{"formula": "the aqueous reaction HF + Ge(OH)3(OSiH3) → SiH3(OH) + GeF(OH)3", "case": "undissociated molecules at 1 mol/L in pure water, no explicit solvent", "xc": "LC-ωPBE-D3(BJ)/SMD//B3LYP-D4", "remark": "checked against only a few measurements; the continuum hydrates HF too weakly", "free energy of reaction ΔGr (T = 25 °C) [kJ/mol]": -19.8}
{"formula": "antipolar orthorhombic (Pbca) Hf0.5Zr0.5O2 with Bi on 12.5% of the cation sites and compensating vacancies on 3.12% of the O sites", "case": "stress-free, one quasi-random Hf14Zr14Bi4O62 cell", "xc": "DFT-PBEsol", "remark": "not checked against measurements", "short lattice constant of the pseudocubic cell [Å]": 5.063, "middle pseudocubic lattice parameter [Å]": 5.133, "pseudocubic long-axis length [Å]": 5.272}
{"formula": "gaseous AlMe2Et", "case": "name: ethyldimethylaluminium", "xc": "ωB97M-V without VV10//ωB97X-D3(BJ)", "total dipole moment [D]": 0.10}
{"formula": "amorphous ternary oxide containing indium and gallium in a mole ratio of 3 to 1", "case": "O atom (neighbours Ga at 1.89 Å (which has 3 O), In at 2.22 Å (5 O), In at 2.27 Å (6 O), In at 2.36 Å (5 O); 2.65 Å from the defect) at an O vacancy (charge +1; the missing O was bonded to 3 In and 1 Ga; nearest metals Ga at 1.8 Å, In at 2.3 Å, In at 2.4 Å, In at 3.2 Å and In at 3.7 Å)", "xc": "HSE06 on r²SCAN geometries", "remark": "a learned potential made the glass; it may ionize in a larger cell; this form is never the stable one in HSE06", "s contribution to the local spin moment in the PAW sphere [electrons]": 0.010, "p component of the local spin magnetization in the PAW sphere [electrons]": 0.054}
{"formula": "Cu", "sg": "Fm3̄m", "case": "substitutional Se atom (SeCu)", "xc": "LAK + defect scattering theory", "residual resistivity per atomic percent in the dilute limit [μΩ cm per at.%]": 8.89}
{"formula": "Si₂N₂O", "sg": "Cmc2₁", "case": "substitutional Al impurity at the Si site (AlSi), charge 0, spin 1/2, about C1 symmetry, nucleus: Al with 1 O at 1.69 Å and 3 N at 1.80 to 1.93 Å, part of the defect, 1.93 Å from the atom with the most spin", "xc": "hybrid DFT (HSE06)", "remark": "the isotropic part lacks core polarization", "²⁷Al Fermi contact coupling A_iso [MHz]": -20.5, "²⁷Al anisotropic hyperfine constant b (A∥ = a + 2b) [MHz]": 0.61}
{"formula": "gaseous IrCp(cod)", "case": "name: (1,5-cyclooctadiene)(cyclopentadienyl)iridium", "xc": "binary-encounter-Bethe (BEB) theory on Hartree-Fock orbitals with an ωB97M-V threshold", "remark": "not checked against measurements; Hartree-Fock's electronic state may differ from DFT's", "electron-impact total ionization cross section (TICS) at 8 eV [Å²]": 0.211, "electron-impact total ionization cross section (TICS) at 10 eV [Å²]": 0.953, "electron-impact total ionization cross section (TICS) at 12 eV [Å²]": 2.74, "electron-impact total ionization cross section (TICS) at 15 eV [Å²]": 6.44, "electron-impact total ionization cross section (TICS) at 20 eV [Å²]": 13.9, "electron-impact total ionization cross section (TICS) at 30 eV [Å²]": 25.1}
{"formula": "amorphous In-Ga-Zn oxide (In:Ga:Zn = 1:2:1)", "case": "O atom (bonded to 1 In and 2 Ga; 3.63 Å from the defect) (the lower in coupling of 2 such) at an O vacancy holding two H (charge 0; as two H on metals; the missing O was bonded to 1 Ga and 3 Zn; nearest metals Zn at 1.7 Å, Zn at 1.9 Å, Zn at 1.9 Å, Ga at 2.4 Å and In at 3.5 Å)", "xc": "DFT (r2SCAN)", "remark": "such values missed their lab check; a learned potential made the glass; includes a lasting rearrangement of the glass", "¹⁷O quadrupolar coupling constant C_Q [MHz]": 5.98, "quadrupole asymmetry parameter η": 0.22}
{"formula": "amorphous 1:1:2 indium-gallium-zinc oxide", "case": "H atom (of a hydroxyl; nearest O at 0.971 and 2.25 Å; its O has Ga at 1.97 Å (which has 5 O), Zn at 2.10 Å (4 O), Zn at 2.21 Å (4 O)) at interstitial H (charge +1; as a hydroxyl; nearest metals Ga at 2.3 Å, Zn at 2.4 Å, Zn at 2.5 Å, Zn at 2.6 Å and In at 3.1 Å)", "xc": "DFT (r2SCAN)", "remark": "such values missed their lab check, which had only other elements; a learned potential made the glass", "nuclear quadrupole coupling constant C_Q of ²H [MHz]": 0.290, "quadrupole asymmetry parameter η": 0.04}
{"formula": "hydrogen-terminated germanium (110) with one Ge-H bond per top-layer atom", "case": "etch step (*Ge)(*GeH)2GeF + HF(g) → (*Ge)(*GeH)GeF2 + *GeH2 (HF breaking the Ge-Ge chain bond), cell area 1.36 nm²", "xc": "transition-state theory on HSE06-D3(BJ)//r²SCAN+rVV10 with a ωB97M-V cluster correction", "remark": "r2SCAN+rVV10 missed its lab check on barriers", "log10 of the reaction rate per free site in s⁻¹ from the gas phase at 1 Torr and 25 °C": -26.9, "log10 of the reaction rate per free site in s⁻¹ from the gas phase at 1 Torr and 250 °C": -14.0, "log10 of the reaction rate per free site in s⁻¹ from the gas phase at 1 Torr and 600 °C": -7.0, "decadic logarithm of the barrier-crossing rate constant in s⁻¹ from the adsorbed state at 25 °C": -24.0, "decadic logarithm of the barrier-crossing rate constant in s⁻¹ from the adsorbed state at 250 °C": -8.5, "decadic logarithm of the barrier-crossing rate constant in s⁻¹ from the adsorbed state at 600 °C": -0.2}
{"formula": "β-Si3N4(0001) with 6.0 OH and 6.0 NH per nm², carrying the product of O-H* + MoO2(acac)2 → O-MoO2(acac)* + Hacac", "case": "reaction MoO2(acac)* + H2 → MoHO2* + Hacac, supercell area 1.50 nm², p_gas = 10 Pa", "xc": "transition-state theory on r²SCAN+rVV10", "remark": "not checked against measurements; the slab has a lower form", "log10(net TOF / s⁻¹) at 150 °C, without competing reactions": -14.8, "log10(net TOF / s⁻¹) at 250 °C, without competing reactions": -10.6, "log10(net TOF / s⁻¹) at 350 °C, without competing reactions": -8.1, "log10(net TOF / s⁻¹) at 450 °C, without competing reactions": -6.5}
{"formula": "AlAs", "sg": "F4̄3m", "case": "(111) coherent twin boundary, rotational twin, n-type, carrier concentration 2×10^20 cm^-3", "xc": "DFT (r2SCAN)", "remark": "not checked against measurements", "fault energy per unit area [mJ/m²]": 16.5}